Computed values

monoclinic Be4HgSe5 [Cc] by r2SCAN+rVV10 => net spin moment 0.00 μB/atom
MnZr3N5 [Cm] by DFT-r2SCAN => heat of formation -1.49 eV per atom
monoclinic TiGeNbTe4 [P2_1/c] by r2SCAN+rVV10 => calculated band gap E_g 0.12 eV
monoclinic Gd2SiO5 [P2_1/c] by a test of r2SCAN's magnetic order (no splitting calculated) (remark: not an altermagnet, but too close in energy to one to be ranked) => mean altermagnetic spin-splitting energy calculated with the HSE06 hybrid functional 0.000 eV
orthorhombic Ta2ZrO6 [Pbcn] by DFT-HSE06 => volume per atom 11.9 Å³ per atom
monoclinic MgBaO2 [C2/c], nonmagnetic calculation by DFT-r2SCAN => heat of formation -2.72 eV per atom
monoclinic CdCuO2 [P2/c] by DFT-HSE06 => heat of formation -0.84 eV per atom
monoclinic Au3MoP2 [Pm] by PET-MAD, harmonic, on a structure that the potential relaxed and DFT didn't => wavenumber of the lowest-lying q = 0 optical phonon computed with an ML potential (negative for an unstable mode) 7 cm-1, ML-potential frequency of the top Gamma-point phonon excluding the LO shift 499 cm-1, lowest phonon frequency at cell-doubling wavevectors from a machine-learning potential (negative if imaginary) 3 cm-1, wavenumber of the largest imaginary mode from a machine-learned force field (written as negative, 0 if absent) 0 cm-1, MLIP maximum phonon frequency 503 cm-1, average phonon frequency from a machine-learning interatomic potential 181 cm-1
orthorhombic FeLa2Ge4 [Amm2] by DFT-PBEsol => density ρ 6.98 g/cc, density of states at the Fermi energy 0.58 per eV per atom
orthorhombic Ni3Ca4LiN4 [Pccm], double counting: fixed, bands: r2scan, kelvin: 600 by r2SCAN+DMFT at 600 K with a fixed double counting => DMFT magnetic-ion character of the band-edge states (lesser of the two edge values, 0 if there is no gap or a broad band defines it) 0.00 %
tetragonal CeSiC2(3 1 0) surface [I-42d] by DFT-r2SCAN => surface energy per unit area 1.36 J m-2
monoclinic Ge3Se4 [Pm] by r2SCAN+rVV10 => volume per atom 24.8 Å³ per atom
rhombohedral Cs4LiMgFe2C12N12 [R-3m] by DFT-r2SCAN (remark: the magnetic order is undecided) => net spin moment 0.03 μB/atom
cubic Mn2VTi3C [F-43m] by DFT-r2SCAN => net spin moment 0.38 μB/atom
trigonal IrCo2O6 [P-31m] by r2SCAN+rVV10 => density ρ 7.32 g/cc, formation energy ΔE_cp relative to the most competing phases 222 meV per atom, crystal binding energy relative to isolated atoms 4.79 eV per atom
orthorhombic IrBa2O5 [Pnma] by DFT-r2SCAN => volume per atom 15.1 Å³ per atom
hexagonal GaBe2La2Ge [P6_3mc] by DFT-r2SCAN => G 53 GPa, Young's modulus (Y) 129 GPa
YB3O6 [I-42d] by DFT-HSE06 => calculated minimum direct band gap 7.55 eV
orthorhombic Be7Zn7Se10S4 [Fdd2] by DFT-HSE06 => calculated band gap E_g 3.62 eV
orthorhombic Rh3Ho2Ge5(0 2 1) surface [Ibam] by DFT-r2SCAN => workfunction 4.27 eV
Cr2ReO6 [P42/mnm] by DFT-r2SCAN => G 122 GPa, Young's modulus (Y) 313 GPa
monoclinic PdMn4Nb5 [C2/m] by DFT-PBEsol => volume per atom 14.5 Å³ per atom
monoclinic Zn4CdTe5 [P2_1] by DFT-r2SCAN => bulk elastic modulus 47 GPa
trigonal Mn3Cr2H5 [P-3m1] by DFT-r2SCAN => net spin moment 0.00 μB/atom